hexagonal AgBaBi (space group P6$_{3}$/mmc), (11$\bar{2}$0) facet, slab thickness = 9.8 Å; PBEsol; surface energy: 0.68 J/m²